DFT results

In₂AgAu₃Sn₃ (space group P3m1), in the unit cell of In₂CuAu₃Sn₃
functional: DFT-r2SCAN
remark: doubtful
density of states within about 0.2 eV of the Fermi level: 0.276 states/eV per atom

WRuCu (space group I4mm)
functional: AM05
density of states within about 0.2 eV of the Fermi level: 0.940 states/eV per atom
mean Fermi velocity: 2.123 10⁵ m/s

cubic CaVO3 (space group Pm-3m)
functional: DFT-r2SCAN
density of states within about 0.2 eV of the Fermi level: 0.298 states/eV per atom
spin polarisation near the Fermi level: 78.94 %
largest spin moment on one atom: 0.980 μB

CoAgAl₂ (space group Fm3̄m), under 2.5 GPa pressure
functional: DFT (LDA)
density of states within about 0.2 eV of the Fermi level: 0.566 states/eV per atom
mean Fermi velocity: 5.304 10⁵ m/s